| formula | theory | remark | result |
|---|---|---|---|
| AlN(11-20) [P6_3mc]/Sr2Sn(100) [Pnma] heterojunction | r2SCAN+rVV10 with HSE06 band edges | - | valence band offset ΔEv (positive if lower in the substrate) -3.33 eV; conduction band offset ΔEc (positive if lower in the substrate) 1.78 eV |
| P42/mmc PtS(101) on P-421m BaTe3(001) | r2SCAN+rVV10 with HSE06 band edges | - | valence band offset ΔEv (positive if lower in the substrate) -0.03 eV; conduction band offset ΔEc (positive if lower in the substrate) 0.15 eV |
| Al2O3(100) [C2/m] on an InPS4(100) [I-4] substrate | r2SCAN+rVV10 | - | ideal work of separation 0.21 J m⁻²; d_min (film–substrate) 2.84 Å; interface dipole potential step ΔV 0.43 eV |
| InSb/a-Ti0.8Ta0.2O2.1 interface | r2SCAN with hybrid band edges | a learned potential made the glass; this method failed its lab check | ΔEc (insulator relative to the semiconductor) 1.796 eV; ΔEv (hole barrier) 3.053 eV |
| BeO(10-10) [P6_3mc] on a PdF4(010) [Fdd2] substrate | r2SCAN+rVV10 | - | ideal work of separation 1.35 J m⁻²; d_min (film–substrate) 1.63 Å; interface dipole potential step ΔV -3.18 eV |
| MoS2(0001) [P6_3/mmc] on a CoAsS(120) [Pca2_1] substrate | r2SCAN+rVV10 | - | ideal work of separation 0.32 J m⁻²; d_min (film–substrate) 2.63 Å; interface dipole potential step ΔV 0.06 eV |
| Zr3Te(100) [I-4] on a TiCoSb(100) [F-43m] substrate | r2SCAN+rVV10 | - | d_min (film–substrate) 2.50 Å; interface dipole potential step ΔV -0.32 eV |
| TiN(001)/rock salt-type HfC(001) interface | r2SCAN+rVV10 | - | ideal work of separation 1.44 J m⁻²; min(W_sep, 2γ_metal) 1.44 J m⁻²; contact angle (CA) 101 deg; metal–substrate distance 2.51 Å |
| a-ZrO2–crystalline TaZrN2 interface, with 4.5 O/nm² at the interface | r²SCAN | a learned potential made the glass | separated-electrode WF 5.805 eV |
| NbAu2(11-20) [P6/mmm]/MgSe(100) [Fm-3m] contact | r2SCAN+rVV10 with HSE06 band edges | this method failed a lab check: a barrier's change between two metals on one substrate | Ec − EF at the interface 0.01 eV; EF − Ev at the interface 2.53 eV |
| Fe(110)/Al2O3(0001) (corundum type) interface | r2SCAN+rVV10 | - | metal–substrate distance 1.95 Å |
| Os(0001)/rock salt-type CaO(001) interface | r2SCAN+rVV10 | this method failed a lab check: a work of adhesion's change between two substrates | ideal work of separation 1.02 J m⁻²; min(W_sep, 2γ_metal) 1.02 J m⁻²; contact angle (CA) 136 deg |
| P-3m1 CaMg2Sb2(0001) on I4mm Pb2ZrTiO6(110) [perovskite (100)] | r2SCAN+rVV10 | - | ideal work of separation 1.31 J m⁻²; d_min (film–substrate) 2.03 Å; interface dipole potential step ΔV 1.21 eV |
| Mg(10-11) [P6_3/mmc] on an InBO3(10-14) [R-3c] substrate | r2SCAN+rVV10 | this method failed a lab check: work of separation | ideal work of separation 1.88 J m⁻² |
| GaN/a-GaNbO4 interface | dielectric-dependent PBE0 | a learned potential made the glass | calculated dielectric film band gap (Eg) 5.633 eV |
| Fm-3m Pd(100) on Fm-3m SrO(100) | r2SCAN+rVV10 with HSE06 band edges | this method failed a lab check: a barrier's change between two metals on one substrate | Ec − EF at the interface 2.45 eV; EF − Ev at the interface 2.32 eV |
| Cmcm TiSi2(010) on I4/mmm SrO2(001) | r2SCAN+rVV10 | this method failed a lab check: work of separation | ideal work of separation 4.53 J m⁻² |
| Cr(110)/B-type pentoxide-type Nb2O5(111) interface | r2SCAN+rVV10 with HSE06 band edges | - | Ec − EF at the interface 0.38 eV |
| film of Sc3Si5 on AlN(0001) | r²SCAN | - | energy per unit interface area 1.41 J m⁻² |
| Nb21S8(110) [I4/m]/LiI(100) [Fm-3m] contact | r2SCAN+rVV10 with HSE06 band edges | this method failed a lab check: a barrier's change between two metals on one substrate | Ec − EF at the interface 1.91 eV; EF − Ev at the interface 3.05 eV |
| Ag(001) on TiO2-ended SrTiO3(001) (cubic perovskite structure) | r2SCAN+rVV10 | - | metal–substrate distance 2.43 Å |
| Ni(111)/tugarinovite-type MoO2(010) interface | r2SCAN+rVV10 | - | metal–substrate distance 1.40 Å |
| HfRu(100) [Pm-3m] on an AgLaOS(001) [P4/nmm] substrate | r2SCAN+rVV10 | this method failed a lab check: work of separation | ideal work of separation 3.06 J m⁻² |
| RuAs2(101) [Pnnm]/CoO(100) [Fm-3m] heterojunction | r2SCAN+rVV10 with HSE06 band edges | - | valence band offset ΔEv (positive if lower in the substrate) 0.95 eV; conduction band offset ΔEc (positive if lower in the substrate) -1.67 eV |